Calculated properties

r2SCAN with semicore states predicts that an O atom (bonded to 2 In and 1 Ga at 1.84 to 2.18 Å) in amorphous In-Ga oxide (In:Ga = 1:2) (defect-free, quenched sample 5) (remark: such values missed their lab check; a learned potential made the glass) has a quadrupole coupling C_Q of ¹⁷O of 6.07 MHz.
r2SCAN on HSE06 geometries predicts that a pair made of a Zn-for-Ga substitution and a Zn-for-Ga substitution in wurtzite GaN (P63mc) (charge 0, spin 1, about Cs symmetry, nucleus: Ga with 4 N at 1.93 to 1.95 Å, 1.93 Å from the atom with the most spin) (remark: probably depends on the cell's size) has a net spin on the atom (in its Voronoi cell) of -0.005 electrons.
r2SCAN+rVV10 gives the band of the bend of SnH bonded to three Si (2 modes per cell) at the reacting site before the step H* + H* → H2(g) (at neighbouring atoms of two dimers in one row (Si-H and Sn-H)) on H:Si(001)-2×1 (2.4 nm² surface cell) (remark: not checked against measurements) an infrared intensity (per cell, field normal to the surface) of 0.6 km/mol.
r2SCAN on HSE06 geometries predicts that a pair made of a Mg-for-Hf substitution and a F-for-O substitution in orthorhombic Hf1 O2 (Pca21) (charge 0, spin 1/2, on the O site with 3 Hf at a mean 2.10 Å, about C1 symmetry, nucleus: O with 3 Hf at 2.02 to 2.21 Å, 2.6 Å from the atom with the most spin) (remark: this charge is never the stable one; the electron may be partly the host's own; in a test radical the isotropic part was over 25% off the all-electron value) has an isotropic ¹⁷O hyperfine coupling a of -16.5 MHz and an axial ¹⁷O hyperfine coupling b (A∥ = a + 2b) of -14.3 MHz.
r2SCAN on r2SCAN+rVV10 geometries predicts that one Xe atom in GeS2 glass (lowest-energy solute site in one amorphous cell, centred 2.87 Å from the nearest atom of the solute-free host, minimum solute–host separation r(Xe–S) = 3.55 Å) (remark: not checked against measurements; a learned potential made the glass) has a solution energy (from the free gas, negative if bound) of 0.35 eV.
r2SCAN on r2SCAN+rVV10 geometries gives an F atom (bonded to 3 In of the surface) of reacted WF6 (split into F5W (on In and O) and F (on In)) on bare bixbyite In2O3(111) (coverage 0.56 per nm²) (remark: other products may be lower) a Bader charge of F (ground state) of -0.78 e, a Bader charge of F (with the core hole, counting its charge) of -0.04 e and an adsorbate's gain of Bader electrons with the core hole (which overstates the charge transfer) of 0.24.
DFT (r2SCAN) gives SiC (F-43m) (in shear on (110) along [1-10], other stresses relaxed) a volume change (at 21% shear strain) of -1.3 %, a volume change (at 24.5% shear strain) of -1.8 %, a volume change (at 28% shear strain) of -2.4 %, a volume change (at 31.5% shear strain) of -3.1 %, a volume change (at 35% shear strain) of -3.8 % and a volume change (at 38.5% shear strain) of -4.5 %.
DFT (PBEsol) predicts that diffusion of interstitial Au in sinoite (Si2N2O) (path: the lowest for long-range travel along one line, charge -1) (remark: a rival form or path lies close; not checked against measurements) has a migration volume (positive if pressure raises the barrier) of 2.6 Å³, a slope of the migration barrier with tensile biaxial strain in the (001) plane of -63 meV/% and a slope of the migration barrier with tensile strain under uniaxial stress along [100] of -24 meV/%.
hybrid DFT (HSE06) predicts that interstitial Ru in rhombohedral Bi2Te3 (R-3m) (remark: a lower state may be missing; a charge may not be stable; this method missed its lab check) has a lowest stable charge of -2 e.
r2SCAN ΔSCF on r2SCAN+rVV10 geometries predicts that a surface O atom (bonded to 2 Al; 4.8 Å below the adsorbate-free surface's top heavy atom) beside the adsorbed product of the step O-H* + InMe3 → O-InMe2* + CH4 on amorphous Al2O3 bearing 7.2 OH groups per square nanometer (areal coverage of 0.90 per square nanometer) (remark: its lab check passed, but had no case like this; one small patch, and a learned potential made the glass; the surface is metastable, as it has a lower form; the product may have lower forms) has a core-level O 1s binding energy (from the vacuum level of the adsorbate-free surface, calibrated to one measured line) of 534.70 eV, a core-level O 1s binding-energy shift (relative to the substrate's own line) of -1.33 eV, an initial-state part of the O 1s shift (relative to the substrate's own line) of -1.24 eV and a final-state (screening) part of the O 1s shift (relative to the substrate's own line) of -0.09 eV.
hybrid DFT (HSE06) predicts that a Sc-for-Zn substitution in cubic S3 Se1 Zn4 (P-43m) (chemically ordered alloy) (remark: this charge state isn't settled) has a distance from the Sc atom to its nearest neighbour, S (charge +1) of 2.43 Å, a displacement of the Sc atom from the lattice site (charge +1) of 0.04 Å, a distance from the Sc atom to its nearest neighbour, S (charge -1) of 2.46 Å and a displacement of the Sc atom from the lattice site (charge -1) of 0.35 Å.
HSE06 on r2SCAN geometries predicts that an O atom (bonded to 2 In, 1 Ga and 1 Zn; 2.65 Å from the defect) at an O vacancy (charge 0; the missing O was bonded to 1 In and 2 Ga; nearest metals Ga at 1.5 Å, Ga at 1.6 Å, In at 2.3 Å, Zn at 2.9 Å and Zn at 2.9 Å) in In-Ga-Zn oxide (amorphous, 1:2:1 metal atomic ratio) (remark: such values missed their lab check; a learned potential made the glass) has a quadrupole coupling C_Q of ¹⁷O of -3.07 MHz.
r2SCAN with semicore states gives the 60 In atoms in amorphous In-Ga-Zn oxide (In:Ga:Zn = 10:1:1) (defect-free, quenched sample 6) (remark: such values missed their lab check, which had only other elements; a learned potential made the glass) a mean size of the quadrupole coupling C_Q of ¹¹⁵In (over all) of 228 MHz, a mean size of the quadrupole coupling C_Q of ¹¹⁵In (over the 25 bonded to 5 O) of 232 MHz and a mean size of the quadrupole coupling C_Q of ¹¹⁵In (over the 32 bonded to 6 O) of 221 MHz.
r2SCAN on HSE06 geometries gives Tc on Ti's site in rutile TiO2 (P42/mnm) (charge +1, spin 1, about C2 symmetry, nucleus: O with 2 Ti at 1.94 Å and 1 Tc at 2.04 Å, 2.04 Å from the atom with the most spin) a quadrupole coupling eQVzz/h of ¹⁷O of -2.42 MHz and a net spin on the atom (in its Voronoi cell) of 0.024 electrons.
r2SCAN on r2SCAN+rVV10 geometries gives a Cl atom (bonded to 3 Rh of the surface; one of 2 alike) of the adsorbed product of the step TiCl3* → TiCl2* + Cl* (earlier: TiCl4 dissociates at its bond to Cl) on bare (111)-oriented rhodium surface (areal coverage of 1.01 per square nanometer) (remark: the product may have lower forms) a Bader charge of Cl (ground state) of -0.41 e, a Bader charge of Cl (with the core hole, counting its charge) of -0.01 e and an adsorbate's gain of Bader electrons with the core hole (which overstates the charge transfer) of 0.66.
DFT (r2SCAN) predicts that the 11 non-hydroxyl O atoms (those within 4 Å of the defect) at interstitial H (charge +1; as a hydroxyl; nearest metals In at 2.4 Å, Zn at 2.4 Å, Zn at 2.5 Å, Zn at 2.6 Å and Zn at 2.7 Å) in In-Ga-Zn oxide (amorphous, 2:1:3 metal atomic ratio) (remark: not checked against measurements; a learned potential made the glass; without the cell's charged background, about 0.2 eV higher per unit of positive charge) has a mean initial-state O 1s binding-energy shift (relative to the same atoms without the defect) of 0.06 eV.